- Ca<sub>2</sub>HfO<sub>4</sub> (Pbam), temperature: 300: DFT-r2SCAN lattice thermal conductivity along the c axis at room temperature (BTE, r2SCAN) 14.85 W/m·K
- CaB<sub>6</sub>O<sub>4</sub>N<sub>4</sub> (Pbcn): DFT-HSE06 mean atomic volume 10.1 Å³ per atom
- Ga<sub>3</sub>AsS<sub>3</sub> (Cm), (11-2) surface plane: r²SCAN+rVV10 surface formation energy 0.73 J/m^2
- Rb<sub>2</sub>Mg<sub>3</sub>Te<sub>4</sub> (Ibam): r²SCAN+rVV10 magnetic moment per atom 0.00 Bohr magnetons per atom
- KSrIrWO<sub>6</sub> (F-43m): PBEsol, of the electrons alone, at long wavelengths n 2.998, optical anisotropy Δn 0.000
- K<sub>4</sub>In<sub>4</sub>Ge<sub>19</sub> (P-43n), temperature: 300: Boltzmann equation in r²SCAN directionally averaged lattice thermal conductivity κ<sub>L</sub> at room temperature from the r2SCAN phonon BTE 2.77 W/m·K, lowest principal lattice thermal conductivity at room temperature from the phonon Boltzmann equation with r2SCAN force constants 2.77 W/m·K, ratio of maximum to minimum directional lattice thermal conductivity at room temperature from the Boltzmann transport equation with the r2SCAN functional 1.00, mean relative phonon linewidth at room temperature (r2SCAN) 1.2 %, fraction of the phonon thermal conductivity carried by interband tunneling at room temperature (r2SCAN BTE) 8.57 %
- gallium vanadate (P-1): DFT-r2SCAN theoretical band gap 3.49 eV
- Mo2TcSi (P42/mmc), spin-orbit: if heavy: r²SCAN with the coupling to phonons electronic heat capacity coefficient calculated with r2SCAN, after any correction for spin-orbit interaction 8.47 mJ/(mol K²)
- ZnGaSnAs<sub>3</sub> (P222<sub>1</sub>): Boltzmann equation in r²SCAN+rVV10 ratio of maximum to minimum directional lattice thermal conductivity at room temperature from the Boltzmann transport equation with the r2SCAN functional 1.24, lowest principal lattice thermal conductivity at room temperature from the phonon Boltzmann equation with r2SCAN force constants 14.50 W/m·K, r2SCAN BTE mode-averaged phonon linewidth normalized by frequency at room temperature 0.90 %, average κ<sub>lat</sub> (r2SCAN+vdW, 300 K) 16.7 W/m·K
- SbAs<sub>3</sub>O<sub>6</sub> (P2<sub>1</sub>): an optimally tuned hybrid (PBE-based, with a spin-orbit correction) excess of the minimum direct energy gap over E<sub>g</sub> as predicted by the optimally tuned hybrid 0.18 eV
- Cu<sub>4</sub>Si (P2<sub>1</sub>3), (110) surface plane: DFT-r2SCAN WF 4.78 eV
- SbAsO<sub>4</sub> (P2<sub>1</sub>/m): r²SCAN+rVV10 elastic shear modulus 21 GPa, Young's modulus E 53 GPa
- BaNi<sub>2</sub>Ge<sub>2</sub> (I4/mmm), (001) surface plane, no spin: DFT-r2SCAN surface formation energy 0.81 J/m^2
- SnBi<sub>8</sub>Se (I4): r²SCAN+rVV10 width of the hyperbolic energy window 0.49 eV, chroma in the L*a*b* color space 1, lightness L* 92, a* value 0.00, CIELAB b* 1, flat-surface absorptance averaged over the solar spectrum 21 %
- BaMg2BiSb (P3m1), temperature: 300, bands: hse06, carriers: electrons, doping: 19: strained cells' levels (r²SCAN, without spin-orbit coupling) conduction-band deformation potential 2.4 eV
- Cs<sub>2</sub>SiO<sub>2</sub>F<sub>2</sub> (Pnma): DFT-r2SCAN elastic shear modulus 9 GPa, Young's modulus E 25 GPa